Calculated properties

Calculations on a (100)-oriented monoclinic Ba2SbSnP surface (space group P2_1/m) (film 7.4 angstroms in thickness) with PBEsol yield a conduction band minimum below the vacuum level of 2.68 eV. Calculations on a (010)-oriented monoclinic MgZn2Se2Te surface (space group Cm) (film 8.3 angstroms in thickness) with HSE06 yield a conduction band minimum below the vacuum level of 3.23 eV. With PBEsol, we obtain for the (110) surface of ZrGeO4 (space group I41/amd) (7.1 Å film) a conduction band minimum below the vacuum level of 4.30 eV. With LDA, we obtain for a sheet of HfPtS3Se (remark: doubtful) a conduction band minimum below the vacuum level of 5.43 eV. Calculations on a (11-20)-oriented trigonal MgPb2S2Se surface (space group P-3m1) (film 8.1 angstroms in thickness) with HISS yield a conduction band minimum below the vacuum level of 3.01 eV. Calculations on a sheet of Si2Se with LDA yield a conduction band minimum below the vacuum level of 4.62 eV. With HSE12s, we obtain for a two-dimensional (2D) nanosheet of triclinic NbSe2IBr (space group P-1) (number of layers: 4) a conduction band minimum below the vacuum level of 3.93 eV. With TASK, we obtain for the (0001) face of rhombohedral magnesium orthovanadate (Mg3V2O8) (space group R-3m) (film 4.6 angstroms in thickness) a conduction band minimum below the vacuum level of 2.29 eV. With HSE06, we obtain for the (11-20) surface of KNaPH (space group P3m1) (9.9 Å film) a conduction band minimum below the vacuum level of 1.94 eV. Calculations on the (110) surface of CuBi3O6 (space group P2/m) (6.3 Å film) with HSEsol yield a conduction band minimum below the vacuum level of 4.04 eV. With optPBE-vdW, we obtain for the (100) surface of CuAsTe3 (space group Cmc21) (8.5 Å film) a conduction band minimum below the vacuum level of 4.45 eV. Calculations on a (10-10)-oriented trigonal SrCa2Te3 surface (space group P-3m1) (film 11.8 angstroms in thickness) with LDA yield a conduction band minimum below the vacuum level of 2.67 eV.